Calculated properties

r2SCAN predicts that the (0001) face of trigonal N1 Zr6 (P-31m) has a γ_surf of 1.86 J/m².

r2SCAN predicts that the (100) face of tetragonal Ba1 Mo2 O6 Sr1 (P4/mmm) has a γ_surf of 1.27 J/m².

r2SCAN predicts that the (100) face of monoclinic Ge4 In1 Pd2 Y4 (C2/m) has a γ_surf of 1.28 J/m².

r²SCAN+rVV10 gives the (103) face of tetragonal ordered Mg0.5Zn0.5Te (I-42d) a γ_surf of 0.57 J/m².

r2SCAN gives the (010) face of orthorhombic Ge1 O4 Pb1 Sr1 (P212121) a γ_surf of 0.60 J/m².

r2SCAN predicts that the (10-10) face of hexagonal Ge2 In1 Ni3 (P6/mmm) (nonmagnetic calculation) has a γ_surf of 1.33 J/m².

r²SCAN+rVV10 predicts that the (100) face of orthorhombic tetraphosphorus trisulfide (P4S3) (Pnma) has a γ_surf of 0.17 J/m².

r2SCAN gives the (103) face of orthorhombic B1 Co1 Mn1 (Fmmm) a γ_surf of 2.44 J/m².

r²SCAN+rVV10 gives the (010) face of monoclinic Ag2 As1 Cu1 S4 (Pc) a γ_surf of 0.33 J/m².

r2SCAN predicts that the (310) face of cubic potassium hexaboride (KB6) (Pm-3m) has a γ_surf of 1.57 J/m².

r2SCAN gives the (11-21) face of hexagonal Ca1 Cu6 La2 (P6/mmm) a γ_surf of 0.93 J/m².

r2SCAN gives the (310) face of orthorhombic Al1 Cu2 (Cmcm) a γ_surf of 1.54 J/m².